Calculated properties

HSE06 hybrid DFT run on interstitial H near the interface of SiO2 on relaxed Si0.25Ge0.75(001), 1.8 Å into the Si0.25Ge0.75 from interface 2, bonded to 1 Ge + 1 Si at charge +1, bonded to 1 Si at charge -1, Fermi level at the VBM of Si0.25Ge0.75, against H2 molecules (remark: one site in one model; not checked against measurements) finished: defect formation energy in charge state +1 = 0.81 eV, defect formation energy in charge state 0 = 1.04 eV, defect formation energy in charge state -1 = 1.13 eV
r2SCAN+rVV10 run on EtOH adsorbed on Ge(110), with one H on each top Ge atom, non-dissociative adsorption, θ = 0.74 nm⁻² finished: Bader net charge on the adsorbed molecule or its fragments = -0.02 e, adsorbate-induced shift of the vacuum level = -0.07 eV
rev-vdW-DF2 run on the reaction Rh(C2H4)2(acac)* → Rh(C2H4)2* + acac* on Rh(111) precovered with 5.7 NH per nm², 1.57 nm² cell, acac: acetylacetonate (remark: the barrier may be far too high, as the path may not begin at the reactant's lowest pose) finished: d(Rh–O) at the transition state for the bond being cleaved = 2.38 Å, rigid-slab imaginary frequency at the first-order saddle point, given as a positive number = 57 cm-1, net charge on the adsorbate at the saddle point (Bader partitioning) = -0.65 e, ZPE correction to the forward barrier = -0.12 eV
LAK run on Mo(110)/m-HfO₂(010)/Mo(110) stack with an interstitial O, at a distance of 3.5 Å from the surface atomic plane of the electrode at interface 1, within monoclinic HfO₂, areal concentration 9.4×10¹³ cm⁻² (remark: one site in one model; the defect moves or rebonds away from this site; only its sign was checked against measurements) finished: electron barrier shift (positive for an increase in effective work function) = 0.04 eV
DD-PBE0 on HSE06 geometries run on wurtzite GaN, vacancy–In complex (V_Ga–In_Ga), charge -1, spin 1, about Cs symmetry, nucleus: Ga with 4 N at 1.85 to 1.98 Å, 3.3 Å from the atom with the most spin, mean of 2 alike finished: CQ(⁶⁹Ga) = -25.4 MHz, net unpaired spin inside the atomic Voronoi polyhedron = -0.001 electrons
r2SCAN meta-GGA run on a-InGaZnO (In:Ga:Zn = 1:1:2), O atom (bonded to 1 In, 1 Ga and 1 Zn; 3.89 Å from the defect) at an O vacancy (charge +2; the missing O was bonded to 1 In, 1 Ga and 1 Zn; nearest metals In at 2.2 Å, Ga at 2.3 Å, Zn at 2.4 Å, Zn at 3.2 Å and Zn at 3.3 Å) (remark: not checked against measurements; a learned potential made the glass; without the cell's charged background, about 0.2 eV higher per unit of positive charge; with the core hole its sign may differ) finished: initial-state O 1s core-level binding energy shift relative to the O average in the defect-free film = -0.26 eV, initial-state contribution to the O 1s binding energy shift, referenced to the same atom with no defect present = -0.01 eV
B2GP-PLYP-D3(BJ)//ωB97X-D3(BJ) run on gas-phase dissociation NbF5(NMe3) → NbF4(NMe3) + F (remark: not checked against measurements) finished: bond dissociation energy at 0 K = 5.39 eV
optB88-vdW//rev-vdW-DF2 run on AlH3(N(CH3)3) adsorbed on Al/Ni-terminated NiAl(110) precovered with 3.7 (Cp) per nm², A = 1.64 nm² (remark: the same calculation in rev-vdW-DF2 missed its lab check on clean surfaces; the layer rearranges into a higher form than its reference, and a lower one may exist; the clean surface's cell may differ in width) finished: adsorption energy difference from the bare surface (positive if weaker) = 0.59 eV
LC-ωPBE-D3(BJ)/SMD//B3LYP-D4 run on aqueous silicon–hydrogen bond oxidation in the Si(SiH₃)₃–H cluster model of Si with HO₂⁻ as the oxidant, oxidation in a single elementary step, 1 molar etchant, 6 more waters included explicitly (remark: this method missed its lab check; the change with temperature is unreliable) finished: log₁₀(k_TST/s⁻¹) per bond (80 °C, [etchant] = 1 M) = -8.0
r2SCAN+rVV10 run on α-cristobalite SiO₂(101) slab bearing 4.9 single silanols (≡Si-OH) per square nanometer of surface, band of the Si-O stretch of OH bonded to Si (mixed with the bend of OH bonded to Si; motion of the slab's own bonds; the higher in wavenumber of 2 such; one mode per cell) at the reacting site after the step O-SiMe3* + MoO2Cl2 → O-MoO2Cl* + SiMe3Cl (earlier: SiMe3(NMe2) binds at O-H and loses NMe2 as HNMe2), simulation cell of 1.6 nm² (remark: not checked against measurements; the product may have lower forms) finished: integrated IR absorption intensity per cell, polarised along the surface normal = 0.0 km/mol
r2SCAN+rVV10 run on isolated ZnO(110) slab of 10 cation planes built from the B1 (Fm-3m) phase, 3 adsorbed HF per face in a 2×2 cell (51 Å²) (remark: not checked against measurements) finished: bulk-referenced out-of-plane strain between cation planes 1 and 2 (labeled from the surface, two-face average) = 13.2 %, bulk-referenced out-of-plane strain between cation planes 2 and 3 (labeled from the surface, two-face average) = -4.4 %, bulk-referenced out-of-plane strain between cation planes 3 and 4 (labeled from the surface, two-face average) = 2.5 %, bulk-referenced out-of-plane strain between cation planes 4 and 5 (labeled from the surface, two-face average) = -1.6 %, bulk-referenced out-of-plane strain between cation planes 5 and 6 (labeled from the surface, two-face average) = 1.3 %
RPBE on r2SCAN geometries run on bare W(110), one impact of a neutral 35 eV Ar atom, incident along the normal, aimed at a point 0.1 Å from the middle of the widest gap between the top atoms, on a line that passes 1.57 Å from W at the top and 1.73 Å from W at the top, slab at 0 K, at the moment of the greatest force on the projectile (remark: not checked against measurements; one trajectory, not a mean) finished: P.E. w.r.t. the resting slab and a non-interacting projectile = 17.09 eV
DD-PBE0 on HSE06 geometries run on monoclinic O₂Zr, substitutional Te impurity at the O site (Te_O), charge -1, spin 1/2, on the O site with 3 Zr at a mean 2.09 Å, about C1 symmetry, nucleus: Te with 4 Zr at 2.60 to 2.93 Å and 5 O at 2.71 to 2.99 Å, part of the defect, 2.6 Å from the atom with the most spin (remark: the isotropic part lacks core polarization) finished: isotropic hyperfine constant a_iso of tellurium-125 = 78.8 MHz, anisotropic ¹²⁵Te hyperfine constant b (A∥ = a + 2b) = 4.54 MHz
PBE0-D3(BJ)/SMD//B3LYP-D4 run on reaction HF + In(OH)₂(NHInF₂(H₂O))(H₂O) → In(OH)₂(NH₂)(H₂O) + InF₃(H₂O) in water, 1 M in pure H2O, no dissociation, no explicit solvent waters (remark: checked against only a few measurements; the continuum hydrates HF too weakly) finished: free energy of reaction ΔGr (T = 25 °C) = -13.8 kJ/mol
r2SCAN on HSE06 geometries run on MgO (Fm3̄m, cubic), substitutional Nb impurity at the Mg site (Nb_Mg), charge +1, spin 1, about D4h symmetry, nucleus: Nb with 6 O at 2.11 to 2.18 Å, part of the defect and with the most spin finished: net unpaired spin inside the atomic Voronoi polyhedron = 1.489 electrons
CCSD(T)//ωB97X-D3(BJ) run on gas-phase dissociative ionization e⁻ + IrCp(N2) → IrCp⁺ + N2 + 2 e⁻ (remark: not checked against measurements) finished: thermodynamic threshold (T = 0 K) = 7.89 eV
rev-vdW-DF2 run on one Au atom adsorbed on Si(111) with each topmost Si atom capped by a single H, any adsorbate–surface reaction included (remark: the same calculation in r2SCAN+rVV10 missed its lab check; it reacts with the surface, and a lower structure may well be missing) finished: energy required to remove the adatom from the surface to vacuum as a free atom = 1.37 eV
r2SCAN+rVV10 run on β-Si3N4(0001) with 6.0 NH2 and 6.0 NH per nm², band of the rock of NH2 bonded to Si (mixed with the motion of the slab's own bonds; 7 modes per cell) at the reacting site before the step N-H* + MoCl5 → N-MoCl4* + HCl, 1.5 nm² cell (remark: such values missed their lab check in r2SCAN+rVV10) finished: minimum harmonic wavenumber among the band's modes = 870 cm-1, harmonic wavenumber of the highest mode in the band = 910 cm-1, harmonic frequency (E ⊥ surface) = 901 cm-1, harmonic wavenumber for an electric field parallel to the surface = 877 cm-1
r2SCAN meta-GGA run on a-InGaZnO (In:Ga:Zn = 5:1:3), O atom (bonded to 3 In and 1 Ga; 3.96 Å from the defect) at interstitial H (charge -1; as H on metal; nearest metals In at 1.8 Å, In at 1.9 Å, Zn at 2.7 Å, Zn at 3.4 Å and In at 3.4 Å) (remark: such values missed their lab check; a learned potential made the glass; usually not the lowest form at this charge; includes a lasting rearrangement of the glass) finished: ¹⁷O NMR quadrupolar coupling parameter C_Q = -3.14 MHz, ηQ = 0.79
GGA-PBEsol run on clean (111) surface of iridium, band of the O-H stretch of weakly hydrogen-bonded OH bonded to two Ir (one mode per cell) at the reacting site after the step H2O → OH* + H* (H2O dissociates at a bond to H), simulation cell of 1.0 nm² (remark: not checked against measurements; the product may have lower forms) finished: integrated IR absorption intensity per cell, polarised along the surface normal = 3.0 km/mol
r2SCAN molecular dynamics run on hydroxylated monoclinic HfO2(-111), with 2.3 terminal OH and 2.3 bridging OH per nm², after adding 3.1 HF per nm², one impact of a neutral 25 eV Ar atom, 0° off-normal, 0 K slab, initial line of flight 0.31 Å from Hf (z = 2.1 Å) and 1.68 Å from O (z = 1.6 Å), depth z positive into the slab from the outermost host atom (remark: one trajectory, not a mean) finished: instantaneous separation r between the projectile and its nearest neighbour at 39.6 fs = 2.22 Å, instantaneous separation r between the projectile and its nearest neighbour at 48.6 fs = 2.88 Å, instantaneous separation r between the projectile and its nearest neighbour at 57.6 fs = 2.84 Å, instantaneous separation r between the projectile and its nearest neighbour at 66.6 fs = 2.83 Å, instantaneous separation r between the projectile and its nearest neighbour at 75.6 fs = 3.07 Å, instantaneous separation r between the projectile and its nearest neighbour at 84.6 fs = 3.50 Å
r2SCAN ΔSCF on HSE06 geometries run on Al₂O₃ on the As-terminated (001) face of In₀.₅Ga₀.₅As, Al atom (bonded to 1 F at 1.70 Å and 4 O at 1.82 to 2.03 Å; bonded to the added F; 2.3 Å into the amorphous Al2O3 from the interface) at an As dangling bond (backed by one As, one Ga and one In) with added F (charge -2; at the interface) in a stack (remark: atoms' shifts narrowly missed their lab check; one small model of the interface; the alloy is an ordered stand-in; the passivant doesn't stay bonded at the defect; the defect has rebonded away from its first site; the frozen core made Al's shifts 12% off in test molecules) finished: Al 2p CLS vs. the same atom with the defect absent = -1.14 eV
a mean-field microkinetic model on RPBE//rev-vdW-DF2 (worse than guessing on published processes) run on Ru deposition on an Ru(101̄5) substrate by thermal ALD with sequential exposures to Ru(MeNC(Me)NMe)2(CO)₂ and O₃, doses: 10 Pa for 2 s then 100 Pa for 10 s, with 5 s purges, Me-amd: N,N'-dimethylacetamidinate (remark: this model missed its lab check; every site acts as a step edge in the model; the precursor already loosens a ligand as it lands; the model has no sink for the precursor's carbon, so any that stays limits growth; saturation is unsure, as dense layers rebuild the surface; no growth of Ru, with solid RuO2 favoured; that may be false, as this functional puts deposition too far uphill; not yet steady) finished: net growth per cycle (GPC) of Ru at 100 °C = 0.00 atoms/nm²
r2SCAN meta-GGA run on OsAl (Pm-3m), Cu on Al's site, rich limits set by the pure elements or spontaneous vacancies, ignoring other compounds (remark: not checked against measurements) finished: dissolution energy of Cu from bulk Cu (Os-rich) = 1.29 eV, dissolution energy of Cu from bulk Cu (Al-rich) = 2.17 eV